Computed values

Compound & Case & Functional & Remark & Result \\
\hline
entrance-channel complex of the protolysis NbI5(g) + (CH3)2NNH2(g) → Nb(CH3N(CH3)NH)I4(g) + HI(g) & spin-zero state & ωB97X-D3(BJ) & - & entropy at 298 K and 1 bar relative to the separated reactants -191.2 J/(mol K); total Hirshfeld charge on the first reactant's atoms -0.41 e \\
intermediate along the protonolysis pathway Mo(CH2CHCH2)4(g) + HCl(g) → Mo(CH2CHCH2)3Cl(g) + CH3CHCH2(g) & spin singlet, having only the reactant's Mo-C and the product's H-C among the reacting bonds & ωB97X-D3(BJ) & - & entropy at 298 K and 1 bar relative to the separated reactants -121.8 J/(mol K); Mo-H distance (additional bond between the two reactants) 2.14 Å; Mo-H Mayer bond order (additional bond between the two reactants) 0.17; H-Cl distance (additional bond between the two reactants) 2.28 Å; H-Cl Mayer bond order (additional bond between the two reactants) 0.13; total Hirshfeld charge on the first reactant's atoms 0.58 e \\
reactant complex of the gas-phase abstraction Ir(EtCp)(CO)2 + CH3 → Ir(cyclo[C(CH2CH2)CHCHCHCH])(CO)2 + CH4 & multiplicity = 2 & ωB97X-D3(BJ) & - & entropy at 298 K and 1 bar relative to the separated reactants -103.2 J/(mol K); total Hirshfeld charge on the first reactant's atoms 0.01 e; net spin population on the first reactant's atoms 0.02 \\
reactant complex of the gas-phase ligand exchange Hf(N(CH3)2)4 + SiH2I2 → Hf(N(CH3)2)3I + SiH2IN(CH3)2 & spin-zero state & ωB97X-D3(BJ) & - & entropy at 298 K and 1 bar relative to the separated reactants -214.3 J/(mol K); Hf-Si distance (additional bond between the two reactants) 2.99 Å; Hf-Si Mayer bond order (additional bond between the two reactants) 0.17; Hf-H distance (additional bond between the two reactants) 2.36 Å; Hf-H Mayer bond order (additional bond between the two reactants) 0.19; total Hirshfeld charge on the first reactant's atoms 0.29 e \\
reactant complex of the gas-phase protolysis YCp3 + CH3OH → Y(CH3O)Cp2 + CpH & spin-zero state & ωB97X-D3(BJ) & - & entropy at 298 K and 1 bar relative to the separated reactants -143.9 J/(mol K); total Hirshfeld charge on the first reactant's atoms -0.20 e \\
pre-reactive complex for the protonolysis reaction Nb(CH3O)3F2 + CH3OH → Nb(CH3O)4F + HF in the gas phase & spin-zero state & ωB97X-D3(BJ) & - & entropy at 298 K and 1 bar relative to the separated reactants -156.0 J/(mol K); total Hirshfeld charge on the first reactant's atoms -0.18 e \\
reactant complex of the gas-phase abstraction MoH2(EtCp)2 + OH → MoH2(cyclo[C(CHCH3)CHCHCHCH])(EtCp) + H2O & multiplicity = 2 & ωB97X-D3(BJ) & - & entropy at 298 K and 1 bar relative to the separated reactants -136.7 J/(mol K); Mo-O distance (additional bond between the two reactants) 2.01 Å; Mo-O Mayer bond order (additional bond between the two reactants) 0.92; total Hirshfeld charge on the first reactant's atoms 0.25 e; net spin population on the first reactant's atoms 1.00 \\
the reactant complex of the gas-phase ligand exchange Hf(CH3O)2(CH3)2 + Al(CH3)3 → Hf(CH3O)(CH3)3 + Al(CH3O)(CH3)2 & singlet & ωB97X-D3(BJ) & - & entropy at 298 K and 1 bar relative to the separated reactants -197.1 J/(mol K); Hf-Al distance (additional bond between the two reactants) 2.68 Å; Hf-Al Mayer bond order (additional bond between the two reactants) 0.24; Hf-C distance (additional bond between the two reactants) 2.63 Å; Hf-C Mayer bond order (additional bond between the two reactants) 0.31; C-Al distance (additional bond between the two reactants) 2.05 Å \\
product-complex minimum on the gas-phase potential energy surface for the protolysis Si(OCH3)3(OH) + H2O → Si(OCH3)2(OH)2 + CH3OH & spin-zero state & ωB97X-D3(BJ) & - & entropy at 298 K and 1 bar relative to the separated reactants -141.0 J/(mol K); total Hirshfeld charge on the first reactant's atoms 0.04 e \\
the reactant complex of the gas-phase protolysis Cu(iPr-amd) + H2O2 → Cu(OOH) + HiPr-amd & singlet; HiPr-amd: N,N'-diisopropylacetamidine, iPr-amd: N,N'-diisopropylacetamidinate & ωB97X-D3(BJ) & - & entropy at 298 K and 1 bar relative to the separated reactants -172.6 J/(mol K); total Hirshfeld charge on the first reactant's atoms 0.03 e \\
intermediate in the gas-phase ligand metathesis RhCl3 + BBr3 → RhBrCl2 + BBr2Cl & singlet state, after bond formation but before bond cleavage & ωB97X-D3(BJ) & a ground state's spin is unsure & entropy at 298 K and 1 bar relative to the separated reactants -181.0 J/(mol K) \\
pre-reactive complex for gas-phase ligand exchange between WH3Cl2 and AlH3 to form WH4Cl and AlH2Cl & multiplicity = 2 & ωB97X-D3(BJ) & - & entropy at 298 K and 1 bar relative to the separated reactants -138.6 J/(mol K); W-Al distance (additional bond between the two reactants) 2.67 Å; W-Al Mayer bond order (additional bond between the two reactants) 0.55; H-Al distance (shorter additional bond between the two reactants) 1.84 Å; H-Al Mayer bond order (shorter additional bond between the two reactants) 0.31; H-Al distance (longer additional bond between the two reactants) 2.08 Å \\
reactant complex of the gas-phase abstraction Nb((CH3)3CN)(N(CH3)2)3 + CH3 → Nb((CH3)3CN)(CH3NCH2)(N(CH3)2)2 + CH4 & multiplicity = 2 & ωB97X-D3(BJ) & - & entropy at 298 K and 1 bar relative to the separated reactants -100.1 J/(mol K); total Hirshfeld charge on the first reactant's atoms -0.01 e; net spin population on the first reactant's atoms 0.04 \\
pre-reactive complex for gas-phase ligand exchange between GeCl3CH3 and Al(CH3)3 to form GeCl2(CH3)2 and Al(CH3)2Cl & spin-zero state & ωB97X-D3(BJ) & - & entropy at 298 K and 1 bar relative to the separated reactants -153.6 J/(mol K); total Hirshfeld charge on the first reactant's atoms 0.23 e \\
reactant complex of the gas-phase abstraction by CH3 from Ta(N(CH3)2)5, giving Ta(CH3NCH2)(N(CH3)2)4 and CH4 & multiplicity = 2 & ωB97X-D3(BJ) & - & entropy at 298 K and 1 bar relative to the separated reactants -134.6 J/(mol K); Ta-C distance (additional bond between the two reactants) 3.11 Å; Ta-C Mayer bond order (additional bond between the two reactants) 0.31; total Hirshfeld charge on the first reactant's atoms -0.06 e; net spin population on the first reactant's atoms 0.14 \\
product-complex minimum on the gas-phase potential energy surface for the protolysis Al(CH3)2Cl + H2O2 → Al(CH3)(OOH)Cl + CH4 & spin-zero state & ωB97X-D3(BJ) & - & entropy at 298 K and 1 bar relative to the separated reactants -137.4 J/(mol K); total Hirshfeld charge on the first reactant's atoms 0.10 e \\
product complex for the gas-phase abstraction reaction VOCl3 + CH3 → VOCl2 + CH3Cl & multiplicity = 2 & ωB97X-D3(BJ) & - & entropy at 298 K and 1 bar relative to the separated reactants -116.8 J/(mol K); total Hirshfeld charge on the first reactant's atoms -0.20 e; net spin population on the first reactant's atoms 0.99 \\
the reactant complex of the gas-phase oxidative addition Rh(Me-amd)(CO)2 + HI → RhH(Me-amd)I(CO)2 & singlet; Me-amd: N,N'-dimethylacetamidinate & ωB97X-D3(BJ) & - & entropy at 298 K and 1 bar relative to the separated reactants -144.9 J/(mol K); total Hirshfeld charge on the first reactant's atoms 0.14 e \\
intermediate of the gas-phase ligand exchange Ru(acac)2(CO)2 + Al(CH3)2Cl → Ru(acac)Cl(CO)2 + Al(acac)(CH3)2 & singlet, with both the old and the new bonds; acac: acetylacetonate & ωB97X-D3(BJ) & - & entropy at 298 K and 1 bar relative to the separated reactants -198.0 J/(mol K); total Hirshfeld charge on the first reactant's atoms 0.18 e \\
product complex (PC) for the abstraction IrH(CO)4(g) + O(g) → Ir(CO)4(g) + OH(g) & 2S+1 = 3 & ωB97X-D3(BJ) & - & entropy at 298 K and 1 bar relative to the separated reactants -90.5 J/(mol K); total Hirshfeld charge on the first reactant's atoms 0.20 e; net spin population on the first reactant's atoms 1.01 \\
reactant complex of the gas-phase ligand exchange Ni(tmeda)Cl2 + SiH3N(CH3)2 → Ni(N(CH3)2)(tmeda)Cl + SiH3Cl & triplet; tmeda: tetramethylethylenediamine & ωB97X-D3(BJ) & - & entropy at 298 K and 1 bar relative to the separated reactants -212.6 J/(mol K); total Hirshfeld charge on the first reactant's atoms -0.03 e; net spin population on the first reactant's atoms 1.93 \\
entrance-channel complex of the gas-phase Al(C2H5)3 + Cl → Al(C2H4)(C2H5)2 + HCl abstraction & multiplicity = 2 & ωB97X-D3(BJ) & - & entropy at 298 K and 1 bar relative to the separated reactants -106.5 J/(mol K); Al-Cl distance (additional bond between the two reactants) 2.14 Å; Al-Cl Mayer bond order (additional bond between the two reactants) 1.08; total Hirshfeld charge on the first reactant's atoms 0.27 e; net spin population on the first reactant's atoms 0.98 \\
the reactant complex of the gas-phase protolysis AlH(CH3)2 + (CH3)3CNH2 → AlH((CH3)3CNH)(CH3) + CH4 & singlet & ωB97X-D3(BJ) & - & entropy at 298 K and 1 bar relative to the separated reactants -176.6 J/(mol K); total Hirshfeld charge on the first reactant's atoms -0.33 e \\
reactant complex of the gas-phase protolysis Ir(acac)(cod) + CH3CH(CH3)OH → Ir(CH3CH(CH3)O)(cod) + Hacac & singlet; Hacac: acetylacetone (enol), acac: acetylacetonate, cod: 1,5-cyclooctadiene & ωB97X-D3(BJ) & - & entropy at 298 K and 1 bar relative to the separated reactants -168.3 J/(mol K); total Hirshfeld charge on the first reactant's atoms 0.07 e \\